| Formula | Symmetry | Case | Method | Result |
|---|---|---|---|---|
| K2CaH2Cl2 | P4/mmm | - | SevenNet-l3i5+D3(BJ) (machine-learned potential) | lowest ω_opt(Γ) (< 0 if imaginary) -42.21 cm-1 |
| H2TaNbO6 | R3, no. 146 | - | PBE | lowest ω_opt(Γ) (< 0 if imaginary) -1472 cm-1 |
| Li2PtPdZn4 | R-3m, no. 166 | - | MACE-MPA-0 (machine-learned potential) | lowest ω_opt(Γ) (< 0 if imaginary) 60.12 cm-1 |
| CuAu-ordered AgInSe2 | - | -1.5% (110) biaxial strain | PBEsol | lowest ω_opt(Γ) (< 0 if imaginary) 28.01 cm-1 |
| Ta2VCN2 | Amm2 | - | PET-MAD-S 1.6 (machine-learned potential) | lowest ω_opt(Γ) (< 0 if imaginary) 178.7 cm-1 |
| SnS2 | - | ultrathin sheet, in-plane strain: +0.75%, biaxial | PBEsol | lowest ω_opt(Γ) (< 0 if imaginary) 192.4 cm-1 |
| cubic Laves phase LaAl2 | Fd-3m, no. 227 | pressurized to 3 GPa | r²SCAN | lowest ω_opt(Γ) (< 0 if imaginary) 110.9 cm-1 |
| PdP2 | C2/c, no. 15 | +1% (001) biaxial strain | LDA | lowest ω_opt(Γ) (< 0 if imaginary) 119.1 cm-1 |
| SrSiAs | R3, no. 146 | - | PET-OMAD-S (machine-learned potential) | lowest ω_opt(Γ) (< 0 if imaginary) -88.36 cm-1 |
| beta-MgCl2 | P-3m1 | +1.5% biaxial strain in the (0001) plane, other dimensions held | LDA | lowest ω_opt(Γ) (< 0 if imaginary) 161.9 cm-1 |
| ZrVC2 | P4/mmm, no. 123 | - | PET-OMat-S (machine-learned potential) | lowest ω_opt(Γ) (< 0 if imaginary) 203.3 cm-1 |
| CoNiTe2 | P-3m1, no. 164 | - | PBE | lowest ω_opt(Γ) (< 0 if imaginary) 89.87 cm-1 |
| GaSc5N6 | P-6m2, no. 187 | - | PET-OMat-S (machine-learned potential) | lowest ω_opt(Γ) (< 0 if imaginary) 122.8 cm-1 |
| Ca2Hf2GeCl5 | Immm, no. 71 | - | PET-OMat-S (machine-learned potential) | lowest ω_opt(Γ) (< 0 if imaginary) -49.05 cm-1 |
| W2GeSiO8 | P3m1 | - | MACE-MPA-0 (machine-learned potential) | lowest ω_opt(Γ) (< 0 if imaginary) -76.76 cm-1 |
| ZrPtSe4 | P2/m | - | PET-OMAD-S+D3(BJ) (machine-learned potential) | lowest ω_opt(Γ) (< 0 if imaginary) -91.79 cm-1 |
| ordered Cd0.5Zn0.5S | R3m, no. 160 | -1% (10-10) biaxial strain | PET-OMat-S (machine-learned potential) | lowest ω_opt(Γ) (< 0 if imaginary) 52.69 cm-1 |
| Li2MnN2 | P-3m1, no. 164 | under uniaxial strain of +0.75% in the [1-100] direction | r²SCAN | lowest ω_opt(Γ) (< 0 if imaginary) 319.9 cm-1 |
| KLaTi2O6 | Amm2 | - | PBE | lowest ω_opt(Γ) (< 0 if imaginary) 59.30 cm-1 |
| L12 Au3Cu | - | +0.5% (001) biaxial strain | PET-OMat-S (machine-learned potential) | lowest ω_opt(Γ) (< 0 if imaginary) 74.54 cm-1 |
| GaAl5N6 | P31m, no. 157 | (11-20) biaxial strain, ε∥ = +2%, ε⊥ = 0 | PBE | lowest ω_opt(Γ) (< 0 if imaginary) 199.3 cm-1; mean high-frequency relative permittivity 4.851; zero-frequency electronic refractive index (directional average) 2.203 |
| Sb2Te3 | R-3m, no. 166 | +3% (0001) biaxial strain | PBE+D3(BJ) | lowest ω_opt(Γ) (< 0 if imaginary) 51.90 cm-1 |
| InGaPAs | P3m1, no. 156 | - | PET-MAD-S 1.6 (machine-learned potential) | lowest ω_opt(Γ) (< 0 if imaginary) 59.54 cm-1 |
| NiTa2O6 | P-1, no. 2 | - | PET-OMat-S (machine-learned potential) | lowest ω_opt(Γ) (< 0 if imaginary) 74.21 cm-1 |
| TiTaNbC3 | P3m1 | - | MACE-MPA-0 (machine-learned potential) | lowest ω_opt(Γ) (< 0 if imaginary) 118.9 cm-1 |
| WTi3Si4 | Pm, no. 6 | - | MACE-MPA-0 (machine-learned potential) | lowest ω_opt(Γ) (< 0 if imaginary) 108.9 cm-1 |
| PbSiCl6 | P312 | - | PBEsol+D3 | lowest ω_opt(Γ) (< 0 if imaginary) -47.28 cm-1 |
| pyrite-type PtSb2 | - | - | PET-MAD-S 1.6 (machine-learned potential) | lowest ω_opt(Γ) (< 0 if imaginary) 68.37 cm-1 |
| Sn2CSi | P-4m2, no. 115 | - | r²SCAN | lowest ω_opt(Γ) (< 0 if imaginary) 90.43 cm-1 |
| CuGaSTe | R3m, no. 160 | - | PET-MAD-S 1.6 (machine-learned potential) | lowest ω_opt(Γ) (< 0 if imaginary) 54.13 cm-1 |
| CaMg2Sb2 | P-3m1 | +1% uniaxial strain along [11-20] | PBE | lowest ω_opt(Γ) (< 0 if imaginary) 74.28 cm-1; mean high-frequency relative permittivity 10.70; zero-frequency electronic refractive index (directional average) 3.271 |
| RhNiAl2 | P4/mmm | at 3 GPa | MACE-MPA-0 (machine-learned potential) | lowest ω_opt(Γ) (< 0 if imaginary) 137.4 cm-1 |